Simulation summary

Crystal & Space group & Functional & Result \\
\hline
KCaPdF6 & Imma & r2SCAN meta-GGA & V/N 15.6 Å^3/atom \\
Yb2CoFeO6 & C2/m & r2SCAN+U & 3d-projected electron count per Fe site in the occupied bands 5.7; occupied Fe 3d band centre relative to the VBM -5.77 eV; 2p-projected electron count per O site in the occupied bands 5.0; occupied O 2p band centre relative to the VBM -3.00 eV \\
HfS2 & R-3m & r2SCAN with spin–orbit coupling & valence-band spin splitting 0.00 meV; spin-splitting coefficient αVB 0.00 eV Å; CB spin splitting 0.00 meV; CB spin-splitting coefficient α 0.00 eV Å \\
AgCuRb₂H₄ & Fddd, No. 70 & HSE06 hybrid DFT & calculated direct gap Eg^dir 2.55 eV; calculated Eg^SOC 2.55 eV \\
Mg(SH)Cl & P63mc & r2SCAN+rVV10 & electron effective mass m* 0.44 m_0 \\
SnRh₂Ba₂Si & P4mm, No. 99 & r2SCAN+rVV10 & magnetisation μ0M 0.052 T; spin polarization at the Fermi level -39 % \\
Fe₄OF₇ & Cmc2₁, No. 36 & r2SCAN+U & Bader volume averaged over Fe sites 9.3 Å3; Bader volume averaged over O sites 14.2 Å3; Bader volume averaged over F sites 13.3 Å3 \\
Fe₂Ba₃TeO₉ & P6₃mc, No. 186 & r2SCAN+U shifted to the HSE06 gap & optical absorption edge at 1 μm⁻¹ (direct transitions only) 3.87 eV; calculated blueshift of the absorption onset from the bandgap 0.02 eV; optical absorption edge at 10 μm⁻¹ (direct transitions only) 4.38 eV; α_direct at λ = 589 nm 0.00 per μm; maximum theoretical PV efficiency for a 0.5-micrometer-thick absorber (direct absorption only) 0.1 % \\